Relaxed structures from a DFT study of an N vacancy near the interface of pseudomorphic Al0.5Ga0.5N on GaN(0001)

They can include metastable forms and reference structures, such as a clean host or a free molecule. Learned potentials proposed many of the starting structures, and made any amorphous part.

A periodic cell (Al40Ga120N159, charge +3), relaxed in r2SCAN:
319
Lattice="12.7344 0 0 0 11.0283 0 0 0 25.6158" pbc="T T T"
N 3.181 1.837 0.732
N 6.384 1.845 0.718
N 9.549 1.84 0.676
N 12.721 1.845 0.718
N 1.577 4.604 0.672
N 4.79 4.606 0.718
N 7.959 4.595 0.675
N 11.142 4.597 0.721
N 3.185 7.351 0.723
N 6.37 7.35 0.677
N 9.552 7.354 0.721
N 12.728 7.35 0.677
N 1.59 10.094 0.718
N 4.777 10.091 0.673
N 7.962 10.111 0.722
N 11.139 10.109 0.677
Ga 4.817 0.89 1.249
Ga 3.178 3.727 1.249
Ga 1.549 0.895 1.264
Ga 7.975 0.918 1.324
Ga 11.125 0.912 1.312
Ga 6.382 3.685 1.323
Ga 9.545 3.675 1.314
Ga 12.728 3.684 1.323
Ga 1.58 6.442 1.312
Ga 4.786 6.448 1.325
Ga 7.959 6.429 1.314
Ga 11.141 6.435 1.327
Ga 3.188 9.185 1.323
Ga 6.375 9.179 1.312
Ga 9.555 9.19 1.328
Ga 12.716 9.18 1.312
N 1.573 0.908 3.294
N 4.796 0.905 3.284
N 7.961 0.919 3.295
N 11.14 0.917 3.288
N 0.001 3.677 3.297
N 3.182 3.702 3.284
N 6.369 3.678 3.297
N 9.548 3.676 3.286
N 1.59 6.434 3.289
N 4.777 6.437 3.297
N 7.959 6.43 3.286
N 11.142 6.432 3.293
N 3.185 9.192 3.298
N 6.367 9.19 3.288
N 9.552 9.191 3.296
N 12.73 9.19 3.288
Ga 3.186 1.839 3.428
Ga 6.385 1.847 3.895
Ga 9.552 1.845 3.903
Ga 12.715 1.847 3.896
Ga 1.574 4.606 3.9
Ga 4.793 4.606 3.896
Ga 7.967 4.6 3.917
Ga 11.134 4.599 3.913
Ga 3.182 7.348 3.911
Ga 6.378 7.35 3.904
Ga 9.549 7.351 3.913
Ga 12.725 7.35 3.904
Ga 1.587 10.088 3.896
Ga 4.779 10.089 3.9
Ga 7.964 10.107 3.909
Ga 11.137 10.108 3.913
N 6.371 1.852 5.87
N 9.55 1.854 5.87
N 12.728 1.851 5.871
N 1.577 4.596 5.873
N 4.789 4.596 5.871
N 7.955 4.591 5.882
N 11.145 4.591 5.88
N 6.38 7.344 5.87
N 12.72 7.344 5.87
N 3.182 7.353 5.884
N 9.55 7.351 5.878
N 1.595 10.093 5.872
N 4.77 10.093 5.873
N 7.958 10.114 5.88
N 11.141 10.114 5.882
Ga 8.01 0.913 6.527
Ga 11.089 0.913 6.527
Ga 6.385 3.687 6.546
Ga 9.55 3.687 6.527
Ga 12.713 3.687 6.546
Ga 7.973 6.425 6.526
Ga 11.126 6.425 6.525
Ga 1.566 6.483 6.529
Ga 4.799 6.483 6.529
Ga 6.412 9.148 6.528
Ga 12.688 9.148 6.528
Ga 3.182 9.178 6.547
Ga 9.549 9.18 6.524
Ga 1.26 0.728 6.65
Ga 5.104 0.728 6.649
Ga 3.183 4.055 6.649
N 1.585 0.914 8.486
N 4.779 0.914 8.482
N 7.954 0.92 8.473
N 11.144 0.92 8.471
N 3.182 3.681 8.483
N 6.368 3.676 8.485
N 9.55 3.675 8.475
N 12.73 3.676 8.485
N 1.59 6.429 8.473
N 4.774 6.429 8.475
N 7.958 6.434 8.473
N 11.14 6.434 8.476
N 0.001 9.191 8.471
N 3.182 9.185 8.485
N 6.364 9.191 8.471
N 9.549 9.192 8.475
Ga 3.183 1.837 9.121
Ga 9.55 1.845 9.133
Ga 7.971 4.604 9.133
Ga 11.128 4.602 9.135
Ga 3.181 7.339 9.14
Ga 6.377 7.349 9.134
Ga 12.724 7.349 9.134
Ga 9.548 7.354 9.13
Ga 7.962 10.106 9.134
Ga 11.137 10.107 9.131
Ga 6.395 1.858 9.161
Ga 12.701 1.858 9.161
Ga 1.557 4.608 9.159
Ga 4.807 4.607 9.162
Ga 1.59 10.071 9.162
Ga 4.774 10.072 9.159
N 3.184 1.838 11.048
N 6.363 1.836 11.085
N 9.552 1.838 11.07
N 12.731 1.837 11.085
N 1.592 4.595 11.08
N 4.772 4.593 11.085
N 7.96 4.596 11.071
N 11.139 4.593 11.077
N 3.18 7.349 11.078
N 0.002 7.353 11.071
N 6.367 7.353 11.071
N 9.547 7.351 11.074
N 1.589 10.107 11.085
N 4.775 10.109 11.079
N 7.954 10.108 11.074
N 11.144 10.11 11.069
Ga 1.592 0.92 11.726
Ga 4.771 0.918 11.737
Ga 7.964 0.915 11.727
Ga 11.134 0.913 11.738
Ga 3.18 3.673 11.737
Ga 6.374 3.68 11.733
Ga 9.547 3.675 11.735
Ga 12.728 3.68 11.733
Ga 1.587 6.436 11.74
Ga 4.777 6.438 11.73
Ga 7.958 6.432 11.733
Ga 11.14 6.434 11.722
Ga 3.184 9.185 11.734
Ga 6.37 9.186 11.738
Ga 9.551 9.189 11.72
Ga 12.724 9.186 11.738
N 1.625 0.938 13.66
N 4.741 0.902 13.683
N 7.989 0.937 13.663
N 11.111 0.901 13.686
N 0.031 3.694 13.666
N 3.151 3.655 13.683
N 6.398 3.694 13.666
N 9.519 3.658 13.685
N 1.56 6.414 13.688
N 7.926 6.415 13.684
N 4.806 6.451 13.665
N 11.174 6.451 13.661
N 3.214 9.207 13.666
N 6.335 9.172 13.686
N 9.581 9.209 13.66
N 12.703 9.172 13.686
Ga 0 1.838 14.295
Al 3.183 1.837 14.284
Ga 6.368 1.838 14.295
Al 9.55 1.839 14.281
Al 1.591 4.594 14.282
Ga 4.776 4.595 14.296
Al 7.959 4.596 14.28
Ga 11.142 4.597 14.294
Ga 3.184 7.352 14.298
Al 6.367 7.352 14.281
Ga 9.551 7.353 14.291
Al 12.732 7.351 14.281
Ga 1.591 10.11 14.295
Al 4.775 10.109 14.281
Ga 7.961 10.109 14.294
Al 11.141 10.108 14.28
N 3.15 1.819 16.169
N 9.517 1.818 16.167
N 0.03 1.854 16.242
N 6.395 1.854 16.242
N 1.559 4.575 16.168
N 4.803 4.611 16.242
N 7.925 4.575 16.167
N 11.172 4.612 16.242
N 6.333 7.333 16.167
N 12.701 7.333 16.167
N 3.212 7.369 16.244
N 9.58 7.369 16.24
N 1.621 10.127 16.242
N 4.741 10.091 16.167
N 7.987 10.126 16.241
N 11.109 10.09 16.167
Al 1.596 0.922 16.815
Ga 4.766 0.914 16.82
Al 7.963 0.921 16.812
Ga 11.133 0.914 16.817
Al 0.004 3.678 16.813
Ga 3.174 3.671 16.82
Al 6.371 3.678 16.813
Ga 9.542 3.671 16.816
Ga 1.582 6.428 16.818
Al 4.78 6.435 16.813
Ga 7.95 6.428 16.816
Al 11.146 6.436 16.811
Al 3.188 9.194 16.814
Ga 6.358 9.185 16.817
Al 9.555 9.192 16.811
Ga 12.725 9.185 16.817
N 1.627 0.939 18.706
N 7.992 0.939 18.703
N 0.035 3.696 18.704
N 6.4 3.696 18.704
N 4.809 6.452 18.704
N 11.177 6.453 18.701
N 3.218 9.211 18.705
N 9.585 9.21 18.701
N 4.742 0.901 18.775
N 11.111 0.901 18.772
N 3.151 3.656 18.776
N 9.518 3.658 18.771
N 1.559 6.413 18.773
N 7.926 6.415 18.77
N 6.334 9.172 18.772
N 12.703 9.172 18.772
Ga 0.007 1.842 19.34
Al 3.178 1.835 19.343
Ga 6.374 1.842 19.34
Al 9.546 1.836 19.336
Al 1.587 4.592 19.34
Ga 4.782 4.599 19.34
Al 7.954 4.593 19.336
Ga 11.149 4.6 19.336
Al 6.363 7.349 19.337
Al 12.729 7.349 19.336
Ga 3.19 7.356 19.337
Ga 9.557 7.356 19.337
Ga 1.598 10.114 19.34
Al 4.771 10.107 19.34
Ga 7.966 10.113 19.337
Al 11.137 10.106 19.336
N 3.148 1.818 21.241
N 9.515 1.818 21.23
N 1.558 4.574 21.237
N 7.923 4.575 21.23
N 6.332 7.331 21.23
N 12.698 7.331 21.23
N 4.74 10.09 21.237
N 11.106 10.088 21.23
N 0.032 1.855 21.306
N 6.397 1.855 21.306
N 4.805 4.612 21.307
N 11.173 4.613 21.3
N 3.214 7.37 21.301
N 9.581 7.37 21.3
N 1.622 10.129 21.307
N 7.99 10.127 21.3
Al 1.595 0.922 21.867
Ga 4.766 0.914 21.863
Al 7.965 0.92 21.858
Ga 11.131 0.913 21.855
Al 0.001 3.679 21.858
Ga 3.175 3.671 21.863
Al 6.373 3.68 21.858
Ga 9.542 3.671 21.856
Ga 1.582 6.431 21.855
Al 4.78 6.438 21.858
Ga 7.951 6.428 21.856
Al 11.145 6.435 21.859
Al 3.187 9.191 21.858
Ga 6.361 9.184 21.855
Al 9.554 9.191 21.859
Ga 12.722 9.184 21.855
N 1.628 0.94 23.779
N 4.74 0.9 23.843
N 7.997 0.938 23.76
N 11.106 0.898 23.823
N 0.032 3.698 23.761
N 3.15 3.656 23.843
N 6.406 3.699 23.76
N 9.516 3.656 23.823
N 1.556 6.416 23.824
N 7.926 6.413 23.823
N 4.812 6.457 23.761
N 11.177 6.454 23.76
N 3.219 9.208 23.762
N 6.336 9.169 23.823
N 9.586 9.211 23.76
N 12.697 9.169 23.824
Al 3.181 1.837 24.391
Ga 6.383 1.845 24.361
Al 9.548 1.838 24.381
Ga 12.727 1.845 24.361
Al 1.581 4.6 24.373
Ga 4.789 4.604 24.361
Al 7.961 4.596 24.382
Ga 11.142 4.6 24.371
Ga 3.187 7.352 24.37
Al 6.369 7.351 24.381
Ga 9.555 7.355 24.372
Al 12.728 7.35 24.382
Ga 1.593 10.1 24.361
Al 4.776 10.098 24.373
Ga 7.966 10.111 24.371
Al 11.137 10.107 24.382

A periodic cell (Al40Ga120N159, charge +3), relaxed in HSE06:
319
Lattice="12.7344 0 0 0 11.0283 0 0 0 25.6158" pbc="T T T"
N 3.181 1.838 0.739
N 6.385 1.846 0.712
N 9.548 1.84 0.673
N 12.72 1.846 0.712
N 1.575 4.606 0.668
N 4.791 4.609 0.713
N 7.959 4.595 0.673
N 11.142 4.598 0.717
N 3.185 7.352 0.72
N 6.37 7.351 0.674
N 9.552 7.355 0.717
N 12.726 7.351 0.674
N 1.589 10.093 0.713
N 4.777 10.09 0.669
N 7.962 10.112 0.719
N 11.138 10.11 0.674
Ga 4.822 0.888 1.24
Ga 3.178 3.733 1.24
Ga 1.544 0.893 1.257
Ga 7.975 0.919 1.319
Ga 11.125 0.914 1.306
Ga 6.382 3.685 1.318
Ga 9.546 3.676 1.308
Ga 12.727 3.685 1.318
Ga 1.58 6.444 1.306
Ga 4.786 6.449 1.32
Ga 7.96 6.43 1.308
Ga 11.14 6.435 1.322
Ga 3.187 9.186 1.318
Ga 6.376 9.18 1.306
Ga 9.555 9.19 1.323
Ga 12.715 9.18 1.306
N 1.573 0.909 3.287
N 4.796 0.905 3.276
N 7.96 0.92 3.292
N 11.14 0.918 3.284
N 0.002 3.678 3.294
N 3.181 3.703 3.277
N 6.368 3.678 3.294
N 9.548 3.677 3.283
N 1.589 6.435 3.286
N 4.776 6.437 3.294
N 7.959 6.431 3.282
N 11.141 6.433 3.29
N 3.185 9.193 3.296
N 6.367 9.191 3.284
N 9.552 9.191 3.293
N 12.73 9.191 3.285
Ga 3.186 1.84 3.388
Ga 6.384 1.847 3.891
Ga 9.551 1.846 3.899
Ga 12.716 1.847 3.891
Ga 1.575 4.606 3.896
Ga 4.791 4.606 3.891
Ga 7.967 4.601 3.914
Ga 11.134 4.599 3.91
Ga 3.182 7.349 3.907
Ga 6.378 7.351 3.899
Ga 9.549 7.352 3.909
Ga 12.724 7.351 3.899
Ga 1.587 10.09 3.892
Ga 4.779 10.091 3.895
Ga 7.963 10.108 3.905
Ga 11.137 10.109 3.909
N 6.37 1.851 5.87
N 9.55 1.856 5.867
N 12.728 1.851 5.87
N 1.578 4.598 5.873
N 4.787 4.597 5.871
N 7.954 4.591 5.88
N 11.145 4.591 5.878
N 6.381 7.345 5.868
N 12.719 7.345 5.868
N 3.182 7.354 5.883
N 9.549 7.351 5.877
N 1.594 10.094 5.871
N 4.771 10.095 5.873
N 7.958 10.116 5.878
N 11.141 10.116 5.88
Ga 8.012 0.915 6.524
Ga 11.087 0.916 6.524
Ga 6.384 3.688 6.545
Ga 9.55 3.688 6.525
Ga 12.714 3.687 6.545
Ga 7.973 6.425 6.523
Ga 11.126 6.425 6.523
Ga 1.564 6.486 6.526
Ga 4.801 6.485 6.526
Ga 6.413 9.146 6.524
Ga 12.687 9.146 6.525
Ga 3.182 9.179 6.546
Ga 9.549 9.181 6.522
Ga 1.244 0.719 6.657
Ga 5.12 0.72 6.655
Ga 3.183 4.075 6.656
N 1.584 0.914 8.486
N 4.779 0.915 8.483
N 7.954 0.921 8.472
N 11.144 0.921 8.47
N 3.182 3.682 8.484
N 6.367 3.677 8.485
N 9.549 3.676 8.474
N 12.731 3.677 8.485
N 1.59 6.43 8.472
N 4.774 6.429 8.474
N 7.958 6.435 8.473
N 11.14 6.434 8.475
N 0.001 9.192 8.47
N 3.182 9.186 8.485
N 6.363 9.192 8.47
N 9.549 9.193 8.474
Ga 3.183 1.838 9.123
Ga 9.55 1.845 9.133
Ga 7.97 4.604 9.132
Ga 11.128 4.603 9.135
Ga 3.181 7.341 9.139
Ga 6.377 7.35 9.133
Ga 9.548 7.355 9.129
Ga 12.724 7.35 9.133
Ga 7.962 10.107 9.133
Ga 11.136 10.108 9.13
Ga 6.395 1.859 9.163
Ga 12.701 1.859 9.164
Ga 1.557 4.609 9.161
Ga 4.807 4.608 9.164
Ga 1.59 10.071 9.164
Ga 4.774 10.073 9.161
N 3.184 1.839 11.05
N 6.363 1.838 11.087
N 9.551 1.839 11.071
N 12.73 1.838 11.088
N 1.592 4.596 11.082
N 4.772 4.593 11.088
N 7.959 4.596 11.072
N 11.139 4.594 11.078
N 3.179 7.349 11.079
N 0.002 7.354 11.072
N 6.367 7.354 11.072
N 9.547 7.352 11.075
N 1.589 10.107 11.088
N 4.775 10.11 11.082
N 7.954 10.109 11.075
N 11.144 10.112 11.07
Ga 1.592 0.92 11.728
Ga 4.771 0.918 11.739
Ga 7.964 0.916 11.728
Ga 11.133 0.914 11.739
Ga 3.18 3.674 11.739
Ga 6.374 3.681 11.734
Ga 9.547 3.676 11.736
Ga 12.728 3.681 11.735
Ga 1.586 6.437 11.742
Ga 4.777 6.439 11.731
Ga 7.958 6.433 11.734
Ga 11.14 6.435 11.723
Ga 3.184 9.186 11.736
Ga 6.37 9.187 11.74
Ga 9.551 9.19 11.72
Ga 12.724 9.187 11.74
N 1.623 0.938 13.662
N 4.742 0.903 13.685
N 7.988 0.937 13.665
N 11.111 0.902 13.688
N 0.029 3.694 13.668
N 3.152 3.656 13.686
N 6.396 3.694 13.668
N 9.519 3.659 13.687
N 1.561 6.416 13.69
N 7.927 6.416 13.686
N 4.804 6.451 13.667
N 11.172 6.452 13.663
N 3.213 9.208 13.669
N 6.336 9.173 13.688
N 9.58 9.209 13.661
N 12.703 9.173 13.688
Ga 0.001 1.84 14.298
Al 3.181 1.837 14.286
Ga 6.369 1.84 14.298
Al 9.548 1.839 14.282
Al 1.589 4.594 14.284
Ga 4.777 4.597 14.299
Al 7.958 4.596 14.282
Ga 11.142 4.599 14.297
Ga 3.185 7.353 14.302
Al 6.366 7.352 14.283
Ga 9.552 7.355 14.294
Al 12.731 7.351 14.283
Ga 1.592 10.111 14.299
Al 4.773 10.109 14.284
Ga 7.962 10.111 14.297
Al 11.139 10.108 14.282
N 3.15 1.82 16.172
N 9.517 1.82 16.169
N 0.029 1.855 16.245
N 6.394 1.855 16.245
N 1.56 4.576 16.171
N 4.802 4.612 16.245
N 7.925 4.577 16.169
N 11.171 4.612 16.244
N 6.333 7.334 16.17
N 12.701 7.334 16.17
N 3.211 7.37 16.247
N 9.578 7.369 16.242
N 1.619 10.127 16.245
N 4.742 10.092 16.17
N 7.986 10.126 16.244
N 11.109 10.091 16.169
Al 1.596 0.923 16.816
Ga 4.765 0.914 16.821
Al 7.963 0.923 16.813
Ga 11.132 0.914 16.817
Al 0.005 3.68 16.814
Ga 3.173 3.671 16.821
Al 6.372 3.68 16.814
Ga 9.54 3.671 16.817
Ga 1.581 6.428 16.819
Al 4.78 6.437 16.814
Ga 7.949 6.429 16.816
Al 11.147 6.437 16.812
Al 3.188 9.195 16.815
Ga 6.357 9.185 16.818
Al 9.555 9.194 16.812
Ga 12.724 9.185 16.818
N 1.625 0.94 18.708
N 7.991 0.94 18.704
N 0.034 3.696 18.706
N 6.399 3.696 18.706
N 4.808 6.452 18.705
N 11.175 6.454 18.702
N 3.216 9.212 18.707
N 9.584 9.21 18.702
N 4.742 0.902 18.776
N 11.111 0.902 18.773
N 3.151 3.658 18.776
N 9.518 3.659 18.771
N 1.559 6.415 18.774
N 7.927 6.416 18.771
N 6.334 9.173 18.773
N 12.703 9.173 18.773
Ga 0.007 1.843 19.34
Al 3.177 1.835 19.342
Ga 6.374 1.843 19.339
Al 9.544 1.836 19.335
Al 1.586 4.592 19.34
Ga 4.782 4.6 19.34
Al 7.953 4.593 19.335
Ga 11.149 4.601 19.336
Al 6.361 7.349 19.336
Al 12.727 7.349 19.336
Ga 3.191 7.357 19.336
Ga 9.558 7.358 19.336
Ga 1.599 10.115 19.34
Al 4.769 10.107 19.34
Ga 7.967 10.114 19.336
Al 11.136 10.106 19.335
N 3.148 1.819 21.241
N 9.515 1.819 21.23
N 1.558 4.575 21.237
N 7.924 4.576 21.23
N 6.332 7.333 21.23
N 12.698 7.333 21.23
N 4.741 10.092 21.237
N 11.106 10.089 21.23
N 0.031 1.855 21.306
N 6.395 1.855 21.306
N 4.803 4.613 21.306
N 11.172 4.614 21.299
N 3.213 7.371 21.3
N 9.58 7.37 21.299
N 1.621 10.129 21.306
N 7.989 10.127 21.299
Al 1.596 0.923 21.865
Ga 4.765 0.915 21.861
Al 7.965 0.921 21.855
Ga 11.13 0.913 21.852
Al 0.002 3.681 21.856
Ga 3.173 3.671 21.861
Al 6.374 3.681 21.855
Ga 9.54 3.671 21.853
Ga 1.581 6.431 21.853
Al 4.78 6.439 21.856
Ga 7.95 6.428 21.854
Al 11.146 6.437 21.857
Al 3.188 9.193 21.856
Ga 6.36 9.184 21.853
Al 9.555 9.193 21.857
Ga 12.721 9.184 21.852
N 1.628 0.941 23.779
N 4.74 0.902 23.842
N 7.996 0.938 23.758
N 11.106 0.899 23.82
N 0.031 3.699 23.758
N 3.15 3.656 23.843
N 6.405 3.699 23.758
N 9.517 3.657 23.821
N 1.556 6.418 23.821
N 7.926 6.415 23.821
N 4.811 6.458 23.759
N 11.176 6.454 23.759
N 3.218 9.208 23.759
N 6.336 9.17 23.82
N 9.585 9.211 23.759
N 12.697 9.17 23.821
Al 3.18 1.837 24.39
Ga 6.384 1.846 24.356
Al 9.547 1.839 24.378
Ga 12.726 1.846 24.356
Al 1.579 4.601 24.369
Ga 4.79 4.606 24.357
Al 7.96 4.597 24.378
Ga 11.142 4.601 24.367
Ga 3.188 7.353 24.366
Al 6.368 7.351 24.378
Ga 9.555 7.357 24.368
Al 12.726 7.351 24.378
Ga 1.593 10.1 24.356
Al 4.775 10.097 24.369
Ga 7.966 10.112 24.367
Al 11.136 10.107 24.378

A periodic cell (Al40Ga120N159, charge +2, net moment 1 μB), relaxed in HSE06:
319
Lattice="12.7344 0 0 0 11.0283 0 0 0 25.6158" pbc="T T T"
N 3.181 1.838 0.704
N 6.377 1.843 0.72
N 9.548 1.839 0.677
N 12.728 1.843 0.72
N 1.582 4.6 0.675
N 4.784 4.603 0.72
N 7.958 4.595 0.677
N 11.143 4.598 0.721
N 3.185 7.353 0.723
N 6.367 7.351 0.677
N 9.552 7.354 0.721
N 12.729 7.351 0.677
N 1.591 10.103 0.721
N 4.775 10.1 0.676
N 7.961 10.112 0.722
N 11.139 10.109 0.678
Ga 1.57 0.908 1.288
Ga 4.796 0.903 1.272
Ga 7.97 0.92 1.33
Ga 11.13 0.914 1.316
Ga 3.178 3.703 1.273
Ga 6.378 3.683 1.327
Ga 9.545 3.675 1.317
Ga 12.731 3.683 1.328
Ga 1.583 6.438 1.316
Ga 4.783 6.444 1.33
Ga 7.957 6.431 1.318
Ga 11.143 6.436 1.331
Ga 3.187 9.189 1.327
Ga 6.37 9.183 1.316
Ga 9.555 9.191 1.332
Ga 12.721 9.184 1.316
N 1.581 0.914 3.299
N 4.787 0.911 3.289
N 7.96 0.92 3.297
N 11.141 0.918 3.289
N 0.001 3.678 3.297
N 3.181 3.692 3.289
N 6.369 3.678 3.297
N 9.548 3.676 3.288
N 1.59 6.433 3.29
N 4.776 6.435 3.298
N 7.957 6.433 3.287
N 11.143 6.435 3.296
N 3.185 9.192 3.298
N 6.365 9.191 3.289
N 9.552 9.192 3.297
N 12.732 9.191 3.29
Ga 3.185 1.84 3.611
Ga 6.382 1.847 3.907
Ga 9.551 1.843 3.915
Ga 12.717 1.847 3.908
Ga 1.576 4.604 3.911
Ga 4.79 4.604 3.908
Ga 7.965 4.601 3.921
Ga 11.135 4.599 3.917
Ga 3.182 7.349 3.916
Ga 6.373 7.352 3.915
Ga 9.549 7.353 3.918
Ga 12.729 7.352 3.915
Ga 1.589 10.092 3.908
Ga 4.777 10.093 3.911
Ga 7.961 10.108 3.916
Ga 11.139 10.109 3.92
N 0.003 1.847 5.877
N 6.361 1.847 5.877
N 9.55 1.846 5.879
N 1.587 4.588 5.879
N 4.778 4.589 5.877
N 7.955 4.594 5.884
N 11.144 4.594 5.882
N 6.369 7.35 5.879
N 12.731 7.349 5.879
N 3.182 7.353 5.884
N 9.549 7.352 5.881
N 1.598 10.108 5.878
N 4.766 10.109 5.879
N 7.956 10.113 5.882
N 11.143 10.112 5.884
Ga 7.984 0.913 6.526
Ga 11.114 0.913 6.527
Ga 6.379 3.684 6.536
Ga 9.55 3.683 6.525
Ga 12.719 3.684 6.537
Ga 7.965 6.431 6.524
Ga 11.134 6.431 6.524
Ga 1.581 6.459 6.528
Ga 4.784 6.459 6.528
Ga 3.182 9.181 6.537
Ga 6.39 9.171 6.527
Ga 9.549 9.185 6.523
Ga 12.709 9.17 6.527
Ga 1.424 0.823 6.593
Ga 4.938 0.826 6.591
Ga 3.183 3.864 6.592
N 1.59 0.918 8.484
N 4.773 0.919 8.481
N 7.955 0.92 8.476
N 11.143 0.921 8.474
N 3.182 3.675 8.482
N 6.366 3.676 8.482
N 9.549 3.677 8.476
N 12.732 3.676 8.482
N 1.591 6.43 8.475
N 4.773 6.43 8.477
N 7.957 6.435 8.475
N 11.141 6.434 8.477
N 0.001 9.192 8.475
N 3.182 9.188 8.482
N 6.364 9.192 8.474
N 9.549 9.193 8.477
Ga 3.183 1.838 9.127
Ga 9.55 1.843 9.125
Ga 6.383 1.85 9.143
Ga 12.712 1.85 9.143
Ga 1.571 4.604 9.14
Ga 4.793 4.603 9.143
Ga 7.966 4.602 9.125
Ga 11.133 4.6 9.128
Ga 3.181 7.345 9.132
Ga 6.372 7.351 9.126
Ga 9.548 7.354 9.124
Ga 12.728 7.351 9.126
Ga 1.589 10.086 9.144
Ga 4.774 10.088 9.14
Ga 7.96 10.108 9.127
Ga 11.139 10.109 9.124
N 3.184 1.839 11.062
N 6.362 1.837 11.08
N 9.551 1.839 11.07
N 12.731 1.837 11.08
N 1.593 4.596 11.075
N 4.771 4.593 11.081
N 7.959 4.596 11.071
N 11.139 4.594 11.076
N 0.002 7.354 11.07
N 3.18 7.351 11.078
N 6.367 7.354 11.07
N 9.547 7.351 11.075
N 1.589 10.108 11.081
N 4.775 10.111 11.075
N 7.954 10.108 11.075
N 11.144 10.111 11.07
Ga 1.591 0.92 11.72
Ga 4.772 0.918 11.731
Ga 7.962 0.918 11.718
Ga 11.136 0.916 11.729
Ga 3.18 3.675 11.731
Ga 6.371 3.679 11.721
Ga 9.547 3.675 11.727
Ga 12.731 3.679 11.722
Ga 1.587 6.435 11.731
Ga 4.777 6.437 11.72
Ga 7.957 6.433 11.726
Ga 11.141 6.435 11.715
Ga 3.184 9.189 11.722
Ga 6.367 9.188 11.729
Ga 9.551 9.19 11.714
Ga 12.727 9.188 11.729
N 1.622 0.938 13.661
N 4.743 0.902 13.684
N 7.988 0.937 13.661
N 11.111 0.902 13.685
N 0.029 3.694 13.663
N 3.152 3.658 13.684
N 6.396 3.694 13.663
N 9.519 3.659 13.684
N 1.561 6.416 13.686
N 7.927 6.416 13.684
N 4.804 6.451 13.662
N 11.172 6.452 13.66
N 3.213 9.208 13.663
N 6.335 9.173 13.685
N 9.58 9.209 13.66
N 12.703 9.173 13.685
Ga 0.001 1.84 14.29
Al 3.181 1.837 14.278
Ga 6.369 1.84 14.29
Al 9.548 1.838 14.275
Al 1.589 4.595 14.276
Ga 4.777 4.597 14.291
Al 7.957 4.596 14.275
Ga 11.143 4.598 14.289
Ga 3.185 7.353 14.291
Al 6.365 7.352 14.275
Ga 9.552 7.354 14.287
Al 12.731 7.352 14.275
Ga 1.593 10.111 14.29
Al 4.773 10.109 14.276
Ga 7.961 10.111 14.289
Al 11.139 10.109 14.274
N 3.15 1.82 16.167
N 9.517 1.82 16.165
N 0.028 1.855 16.241
N 6.394 1.855 16.241
N 1.559 4.577 16.166
N 4.803 4.612 16.241
N 7.925 4.577 16.165
N 11.17 4.612 16.24
N 6.333 7.334 16.165
N 12.701 7.334 16.165
N 3.211 7.37 16.242
N 9.578 7.369 16.239
N 1.62 10.127 16.241
N 4.742 10.091 16.166
N 7.986 10.126 16.24
N 11.109 10.091 16.165
Al 1.596 0.923 16.81
Ga 4.765 0.914 16.814
Al 7.963 0.923 16.808
Ga 11.132 0.914 16.812
Al 0.004 3.68 16.808
Ga 3.173 3.671 16.814
Al 6.372 3.68 16.808
Ga 9.54 3.671 16.812
Ga 1.581 6.428 16.813
Al 4.78 6.437 16.808
Ga 7.949 6.428 16.811
Al 11.147 6.437 16.807
Al 3.188 9.194 16.809
Ga 6.357 9.185 16.812
Al 9.555 9.194 16.807
Ga 12.724 9.185 16.812
N 1.625 0.94 18.703
N 7.992 0.94 18.7
N 0.033 3.696 18.701
N 6.4 3.696 18.701
N 4.808 6.453 18.701
N 11.175 6.454 18.699
N 3.217 9.211 18.702
N 9.584 9.211 18.699
N 4.743 0.902 18.771
N 11.111 0.902 18.769
N 3.151 3.658 18.771
N 9.518 3.659 18.768
N 1.559 6.415 18.77
N 7.927 6.416 18.768
N 6.334 9.173 18.769
N 12.702 9.173 18.769
Ga 0.007 1.843 19.337
Al 3.177 1.835 19.338
Ga 6.375 1.843 19.336
Al 9.544 1.836 19.334
Al 1.585 4.592 19.337
Ga 4.783 4.6 19.337
Al 7.953 4.593 19.334
Ga 11.149 4.601 19.334
Al 6.361 7.35 19.334
Al 12.727 7.349 19.334
Ga 3.191 7.357 19.335
Ga 9.558 7.358 19.334
Ga 1.599 10.115 19.337
Al 4.769 10.107 19.337
Ga 7.967 10.114 19.335
Al 11.136 10.107 19.334
N 3.148 1.819 21.235
N 9.515 1.819 21.228
N 1.557 4.575 21.232
N 7.924 4.576 21.229
N 6.332 7.333 21.229
N 12.699 7.333 21.229
N 4.74 10.091 21.232
N 11.107 10.09 21.229
N 0.03 1.856 21.301
N 6.396 1.856 21.301
N 4.804 4.613 21.302
N 11.172 4.614 21.298
N 3.213 7.371 21.299
N 9.58 7.371 21.297
N 1.621 10.128 21.302
N 7.989 10.127 21.298
Al 1.596 0.923 21.863
Ga 4.765 0.914 21.86
Al 7.965 0.922 21.859
Ga 11.131 0.913 21.856
Al 0.003 3.68 21.859
Ga 3.173 3.672 21.86
Al 6.373 3.681 21.859
Ga 9.54 3.671 21.857
Ga 1.581 6.43 21.856
Al 4.78 6.438 21.859
Ga 7.949 6.428 21.857
Al 11.146 6.437 21.86
Al 3.188 9.193 21.859
Ga 6.359 9.185 21.856
Al 9.555 9.193 21.86
Ga 12.722 9.185 21.856
N 1.626 0.94 23.77
N 4.741 0.901 23.833
N 7.995 0.939 23.76
N 11.107 0.9 23.822
N 0.033 3.698 23.76
N 3.15 3.657 23.833
N 6.404 3.698 23.76
N 9.517 3.657 23.822
N 1.557 6.416 23.822
N 7.925 6.415 23.822
N 4.811 6.456 23.76
N 11.176 6.454 23.76
N 3.218 9.21 23.761
N 6.335 9.171 23.822
N 9.585 9.211 23.76
N 12.698 9.171 23.822
Al 3.18 1.837 24.387
Ga 6.379 1.844 24.368
Al 9.547 1.838 24.385
Ga 12.732 1.844 24.368
Al 1.583 4.598 24.38
Ga 4.786 4.603 24.368
Al 7.958 4.596 24.385
Ga 11.144 4.601 24.375
Ga 3.188 7.354 24.374
Al 6.366 7.351 24.385
Ga 9.555 7.356 24.376
Al 12.728 7.351 24.385
Ga 1.594 10.106 24.368
Al 4.774 10.102 24.38
Ga 7.965 10.112 24.375
Al 11.137 10.108 24.386
